{"compound": "GeMgRh₄Zn₂", "space_group": "P4/mmm", "system": "Au incorporated on the Zn sublattice (site 2 of 2), 1-in-8 replacement", "method": "DFT (PBEsol)", "density of states within about 0.4 eV of the Fermi level [states/eV per atom]": 0.403}
{"compound": "Se₃Y₄Zn", "space_group": "I4/mmm", "system": "neutral missing Se atom (site 1 of 2), 32-atom supercell, referenced to the pure elements", "method": "DFT (PBEsol)", "formation energy [eV]": 4.32}
{"compound": "dicobalt boride (Co₂B)", "space_group": "I4/mcm", "method": "DFT (PBEsol)", "lattice constant a [Å]": 4.902, "lattice constant c [Å]": 4.184, "experiment": "a = 5.016, c = 4.221 Å (C16 type)"}
{"compound": "La₂MgO₆V", "space_group": "R3̄", "system": "neutral Mg on the La site, periodic cell with 30 atoms", "method": "HISS", "remark": "doubtful", "calculated widest gap near the Fermi level [eV]": 3.073}
{"compound": "BRh₃Sn", "space_group": "I4/mcm", "method": "DFT (PBEsol)", "formation energy [eV per atom]": -0.45}
{"compound": "S₅SeZn₆", "space_group": "Pm", "system": "neutral missing S atom (site 4 of 5), 24-atom supercell, referenced to the pure elements", "method": "DFT (PBEsol)", "formation energy [eV]": 3.82}
{"compound": "CsNaTe", "space_group": "P4/nmm", "system": "(100) facet, thickness t = 13.1 Å", "method": "r²SCAN+D4", "ionization potential [eV]": 3.92}
{"compound": "AgSc₂Zr₂", "space_group": "I4/mmm", "system": "(110) facet, thickness t = 6.7 Å", "method": "DFT-LDA", "density of states within about 0.2 eV of the Fermi level [states/eV per atom]": 1.308}